| Compound | Symmetry | Case | Theory | Remark | Result |
|---|---|---|---|---|---|
| Pb7Se4Te3 | Cm | Cl substituting for Se (site 2 of 4), 1 in 12 | hybrid DFT (HSE06) | - | theoretical widest gap near the Fermi level 0.777 eV; theoretical gap between filled and empty levels 0.000 eV |
| Al4Ga4N7P | Pm | substitutional germanium on the aluminum site (site 1 of 4), 1/8 substitution | DFT-PBEsol | - | substitution energy 3.04 eV |
| (110) ScSeS surface | P-1 | 11.5 Å thick film | hybrid DFT (HSE06) | - | theoretical smallest direct gap 2.277 eV |
| cobalt monosilicide (CoSi) | R-3m | - | DFT (r2SCAN) | - | density of states within about 0.4 eV of the Fermi level 0.510 states/eV per atom; spin polarisation near the Fermi level -63.81 %; shear modulus (Hill average) 86.66 GPa; Young's modulus (Hill average) 229.7 GPa; elastic constant C11 341.6 GPa; elastic constant C12 163.2 GPa |
| barium gallium selenide (Ba2GaSe) | Cmcm | (001) surface, 9.0 Å thick film | DFT (r2SCAN) | - | surface energy 0.60 J/m2 |
| copper(II) molybdate (CuMoO4) | Cmcm | (110) surface, 9.6 Å thick film | HISS | doubtful: the cells may be in different spin or electronic states, so their differences needn't come from the stated change | net magnetic moment 0.17 μB/atom |
| V-Pt-Ga compound VPtGa | I4mm | (100) surface, 9.7 Å thick film | hybrid DFT (HSE06) | - | work function 4.28 eV |
| Ca2Au4Ga3Sn | C222 | Cu substituting for Au (site 3 of 3), 1 in 12 | DFT (r2SCAN) | - | lattice constant a 6.234 Å; lattice constant b 6.286 Å; lattice constant c 10.70 Å; mean distance from the doped site to its 5 nearest neighbours 2.528 Å; change in volume per atom -1.294 % |
| cobalt silicide (Co4Si5) | P21/m | substitutional iron on the cobalt site (site 1 of 4), 1/16 substitution | DFT-PBEsol | - | density of states within about 0.4 eV of the Fermi level 0.449 states/eV per atom |
| indium bismuth telluride (InBi2Te4) | R-3m | 2D form, 1L | rVV10 | - | work function 4.95 eV |
| SnZnSSe | R3m | sheet, 1 layer | rSCAN | doubtful | electron affinity 3.92 eV |
| chromium molybdenum fluoride (CrMoF6) | R-3 | neutral molybdenum monovacancy, periodic cell with 32 atoms | GAM | - | net spin moment of the cell 18 μB; largest spin moment on one atom 3.062 μB |
| scandium gallium oxide (Sc3GaO) | Pmmm | - | hybrid DFT (HSE06) | - | density of states within about 0.4 eV of the Fermi level 0.393 states/eV per atom; shear modulus (Hill average) 31.34 GPa; Young's modulus (Hill average) 85.10 GPa; Poisson's ratio (Hill average) 0.358; longitudinal speed of sound in a polycrystal 5.702 km/s; transverse speed of sound in a polycrystal 2.685 km/s |
| BaSrLa2Cu2S6 | Amm2 | - | TPSSh | - | theoretical band gap 2.05 eV |
| Y-Sc-Ga compound Y2ScGa6 | P6/mmm | (10-10) surface, 6.3 Å thick film | HISS | - | density of states within about 0.2 eV of the Fermi level 0.518 states/eV per atom |
| Zr-Ti-Ag compound ZrTiAg | - | (100)-oriented film, t ≈ 9 Å, outermost Ag atoms replaced with Cu | hybrid DFT (HSE06) | - | theoretical band gap 0.00 eV |
| Ti-V-Pt compound TiV4Pt5 | P4/mmm | (110) surface, 5.7 Å thick film | DFT (r2SCAN) | - | work function 4.58 eV |
| tantalum niobium vanadium carbide (Ta3Nb2VC6) | P3m1 | - | DFT (r2SCAN) | - | lattice constant a 3.133 Å; lattice constant c 15.27 Å |
| Nb-W compound Nb4W3 | - | (0001)-oriented film, roughly 13 Å in thickness, a {111} face of the cubic parent, outermost tungsten substituted with vanadium | DFT (r2SCAN) | - | density of states within about 0.2 eV of the Fermi level 0.712 states/eV per atom; spin polarisation near the Fermi level 5.04 %; largest spin moment on one atom 2.035 μB |
| Ga2Cd3GeO8 | Cm | neutral gallium on the cadmium site (site 1 of 3), 28-atom supercell, elemental reference states | DFT-PBEsol | - | formation energy -1.89 eV |
| CdPbBr2I2 | C2/m | 2D form, 1L | DFT (LDA) | - | electron affinity 4.15 eV |
| indium manganese fluoride (InMnF3) | Ama2 | (100) surface, 4.1 Å thick film | DFT-PBEsol | not the ground state | largest spin moment on one atom 4.067 μB |
| Cu-In compound CuIn5 | I4/mcm | - | hybrid DFT (HSE06) | - | density of states within about 0.4 eV of the Fermi level 0.333 states/eV per atom |
| cadmium silicon diphosphide chalcopyrite | - | substitutional gold on the cadmium site, 1/10 substitution | PET-OMat-S (machine-learned potential) | - | substitution energy 0.51 eV |
| indium aluminum nitride (InAl2N3) | Imm2 | (010) surface, 14.6 Å thick film | HISS | - | theoretical smallest direct gap 3.493 eV |
| hafnium titanium nitride (HfTiN) | P3m1 | (11-20) surface, 6.2 Å thick film | DFT-PBEsol | - | work function 3.19 eV |
| MnAl | P4/mmm | Pb substituting for Al, 1 in 16 | BEEF-vdW | - | density of states within about 0.4 eV of the Fermi level 0.576 states/eV per atom; spin polarisation near the Fermi level -41.48 %; net spin moment of the cell 36.9 μB; largest spin moment on one atom 2.354 μB |
| Zr5AlPb2 | I4/mcm | - | hybrid DFT (HSE06) | - | theoretical band gap 0.00 eV |
| Ti-Ta compound TiTa5 | P21/m | substitutional tungsten on the titanium site, 1/4 substitution | PET-OMat-S (machine-learned potential) | - | substitution energy -0.31 eV |
| zinc chromium tin oxide (ZnCr2SnO6) | R3 | neutral chromium monovacancy (site 2 of 2), 40-atom supercell, elemental reference states | hybrid DFT (HSE06) | - | formation energy 8.04 eV |
| ordered Mg0.25Zn0.75Se0.25Te0.75 | R3m | neutral selenium on the tellurium site (site 3 of 3), 32-atom supercell, elemental reference states | AM05 | doubtful: it includes the strain energy of another functional's geometry | formation energy -0.64 eV |
| VWGeSi3 | Amm2 | - | DFT-PBEsol | - | density of states within about 0.4 eV of the Fermi level 0.331 states/eV per atom |